Computed values

We ran hybrid DFT (HSE06) on the (100) surface of Bi4O7 [P-1] (ending in half a plane of Bi2O2 over 3 O, from the bulk band edges) and found that its electron affinity is 4.49 eV.

When ordered Sc0.125Ga0.875N (021) [Cm, No. 8] (top layer ScGa3N4, then Ga4N4, from the bulk band edges) is calculated with DFT (r2SCAN), the electron affinity is 2.58 eV.

When the (11-1) surface of HfVF6 [C2/m] (ending in half a plane of F over F, HfVF2, F, 2 F and F, from the bulk band edges) is calculated with hybrid DFT (HSE06), the electron affinity is 1.97 eV.

We ran hybrid DFT (HSE06) on the (10-1) surface of Sr3AlN3 [P21/c] (ending in 2 Sr over SrAl, from the bulk band edges) and found that its electron affinity is -0.74 eV.

We ran hybrid DFT (HSE06) on the (001) surface of CaTiO3 [Cmcm] (ending in O over Ti2O2, from the bulk band edges) and found that its electron affinity is 3.60 eV.

When the (10-1) surface of Ba2GeTe2S2 [P21/m] (ending in Ba over Te and 2 S, from the bulk band edges) is calculated with r2SCAN+rVV10, the electron affinity is 3.05 eV.

We ran hybrid DFT (HSE06) on normal spinel manganese gallate (110) (top layer half a plane of Ga, then O, from the bulk band edges) and found that its electron affinity is 3.41 eV.

We ran hybrid DFT (HSE06) on a (001)-oriented surface of Nb(S2)(P2S6) [Cmce, No. 64] (top layer S, then 2 S, from the bulk band edges) and found that its electron affinity is 3.73 eV.